Simulation summary

## amorphous oxide with a metal composition of In:Ga:Zn = 5:1:6, O atom (bonded to 3 In and 1 Zn; 3.03 Å from the defect) at interstitial H (charge -1; as H on metal; nearest metals In at 1.9 Å, In at 2.1 Å, Zn at 2.7 Å, Zn at 2.9 Å and In at 3.1 Å)
HSE06 on r2SCAN geometries results
remark: such values missed their lab check; a learned potential made the glass; usually not the lowest form at this charge; the sign means little, as η is near 1
¹⁷O quadrupolar coupling constant C_Q: -3.86 MHz

## amorphous In-Zn mixed oxide with a molar In-to-Zn ratio of 5:1, In atom (bonded to 6 O; 3.64 Å from the defect) at an O vacancy holding two H (charge +2; as one H on metal and a hydroxyl; the missing O was bonded to 2 In and 1 Zn; nearest metals Zn at 1.9 Å, In at 2.3 Å, In at 2.5 Å, Zn at 2.7 Å and In at 3.4 Å)
LAK on r2SCAN geometries results
remark: such values missed their lab check, which had only other elements; a learned potential made the glass
C_Q(¹¹⁵In): 166 MHz

## gas-phase dissociative ionization e⁻ + SnCl(NMe2) → SnCl + NMe2⁺ (rearranged) + 2 e⁻
r2SCAN-D4//ωB97X-D3(BJ) results
remark: not checked against measurements
thermochemical onset at 0 K: 8.62 eV

## monoclinic hafnium oxide, complex of lanthanum incorporated on the hafnium sublattice and lithium in an interstitial position, charge +1, spin 1/2, about C1 symmetry, nucleus: O with 1 O at 2.13 Å and 4 Hf at 2.18 to 2.73 Å, with the most spin
DFT-HSE06 results
¹⁷O A-tensor eigenvalue of smallest magnitude: 24.1 MHz
¹⁷O A-tensor eigenvalue of intermediate magnitude: 25.3 MHz
largest-magnitude principal value of the ¹⁷O hyperfine tensor: -262 MHz
core-polarisation term of the isotropic ¹⁷O HFCC: 82.0 MHz

## tetragonal lead titanate, rhodium incorporated on the titanium sublattice, best-case growth conditions for incorporation, μ_Rh = -0.62 eV and μ_Ti = -7.84 eV with the elemental standard states as zero
r2SCAN with HSE06 band edges results
remark: not checked against measurements
formation energy in the +2 charge state with the Fermi level at the valence band maximum: 0.51 eV
formation energy in the +1 charge state with the Fermi level at the valence band maximum: 0.68 eV
formation energy in the 0 charge state with the Fermi level at the valence band maximum: 1.29 eV
formation energy in the -1 charge state with the Fermi level at the valence band maximum: 2.21 eV
midgap formation energy: 0.69 eV

## ordered Ga0.25Al0.75P [P-43m], yttrium incorporated on the gallium sublattice, ordered alloy, chemical potentials referenced to the elemental phases
DFT-HSE06 results
remark: a hybrid suits this metal reservoir poorly; not checked against measurements
midgap formation energy: -0.45 eV
defect charge state q (EF at midgap): 0.00 e
formation energy in the 0 charge state with the Fermi level at the valence band maximum: -0.45 eV

## rutile TiO2, clean (110) surface, ordered monolayer of the carboxylic acid C12H22O2 (R-COOH → RCOO* + H*, R = undec-10-enyl, H* on a surface anion), 2-molecule cell, 3.49 molecules/nm²
rev-vdW-DF2 results
remark: this kind of calculation missed its lab check; sensitive to the slab's thickness; protons moved, so the layer isn't quite the equation's product
monolayer thickness (top atom of the uncoated surface to top atom of the molecules, excluding H): 10.4 Å

## hcp-Ru STGB (11-22)[1-100] with Pt solute, solute coverage of one atom per 0.95 nm²
DFT-r2SCAN results
remark: this method missed its lab check
ΔE_seg for the most stable segregation site, bulk Ru substitutional reference (negative = attractive): -0.19 eV